When the polar Pca2₁ phase of ZrO2 with 6.25 cat.% Ti (zero pressure, single Zr30Ti2O64 SQS realization, uniform (no nucleation or domain walls) switching via Pbcm with through-plane O displacement past the cations) is calculated with LDA (remark: the same calculation in r2SCAN+rVV10 missed its lab check; real films switch at far lower fields), the intrinsic Ec from the steepest slope of the path (forward) is 13.7 MV/cm and the backward-switching intrinsic Ec, from the steepest gradient of the energy–polarization path is 13.7 MV/cm. We ran optB88-vdW on rev-vdW-DF2 geometries on an ordered monolayer of the silanetriol C10H7F17O3Si (O-H* + R-Si(OH)3 → O-Si(OH)2R* + H2O, R = 1H,1H,2H,2H-perfluorodecyl) on α-quartz SiO2(0001) with a surface concentration of geminal silanols of 9.7 × 10¹⁴ cm⁻² (packing density 3.25 molecules/nm², 2 per supercell) (remark: this kind of calculation missed its lab check; such changes were mostly too negative; the silanes aren't cross-linked) and found that its coating-induced work function change Δφ from the vacuum level shift under flat-band conditions is 1.38 eV. We ran transition-state theory on RPBE//r2SCAN+rVV10 on the etch step (*Si)2(*SiH)SiF + HF(g) → (*Si)2SiF2 + *SiH2 (HF breaking the Si-Si dimer bond; doped with P; P in place of a subsurface Si, two bonds from the site) on Si(100)-2×1 with the dangling bond of every dimer atom saturated by one H (in-plane cell area of 1.18 nm²) (remark: r2SCAN+rVV10 missed its lab check on barriers; a state is metallic, and so sensitive to the k-mesh; for very heavy doping, and the dopant's effect is uncertain by about 0.1 eV) and found that its base-10 logarithm of the reaction rate in s⁻¹ per unoccupied site, starting from the gaseous reactant at 1 Torr and 25 °C is -20.3, its base-10 logarithm of the reaction rate in s⁻¹ per unoccupied site, starting from the gaseous reactant at 1 Torr and 250 °C is -10.2 and its base-10 logarithm of the reaction rate in s⁻¹ per unoccupied site, starting from the gaseous reactant at 1 Torr and 600 °C is -4.7. When gaseous LaCl3(OH2)⁻ (doublet, anion of: aquatrichlorolanthanum) is calculated with ωB97X-D3(BJ), the largest Cl–La–O bond angle is 175 deg. We ran r2SCAN+rVV10 on rescaled rev-vdW-DF2 geometries on B in place of one Ti atom 1.0 Å below the Si-terminated C49-TiSi2(021) surface (axes a < c < b, B relaxes off the site) (remark: the same calculation in rev-vdW-DF2 missed its lab check on pure metals; the real surface would probably be partly covered by its own adatoms; a host atom moved far off its site; metastable, as a structure with a displaced host atom lies lower; reference state: a host atom moved far off its site) and found that its impurity segregation energy, E(this site) − E(same site type 4.5 Å deep) is -1.02 eV. We ran LAK on Ba3Sn5 in #63 (r2SCAN-relaxed structure, b < a < c) and found that its G/A (ballistic) across (111) is 0.185 ×10¹⁵ S/m². When CH2CH(O)CH2NC_ad → CH2CHCH2NC_ad + O_ad on δ-Ni2Si (100) (Ni-terminated, axes b < a < c) is calculated with r2SCAN+rVV10//rev-vdW-DF2 (remark: not checked against measurements), the reaction energy with each species adsorbed separately is -0.82 eV. We ran transition-state theory on r2SCAN+rVV10 on the reaction HfCl4 → HfCl3* + Cl* at a full inhibitor layer of methanesulfonic acid (bound by MeSO3H → CH3SO3* + ½ H2; 5.7 per nm²) on bare Ru(0001) (1.57 nm² cell, gas at 10 Pa) (remark: not checked against measurements; a product has no bond to the surface, and might desorb; from a constrained structure, not a true saddle; includes a rearrangement of the surface; the inhibitors move aside, over an unknown barrier; the product can fall back, so it assumes a further step that takes 1 s; the top may be a constrained point on the way into the layer; with estimated vibrations) and found that its lg(r_net / s⁻¹) per site, competing pathways excluded, T = 150 °C is -10.5, its lg(r_net / s⁻¹) per site, competing pathways excluded, T = 250 °C is -8.5 and its lg(r_net / s⁻¹) per site, competing pathways excluded, T = 350 °C is -8.1.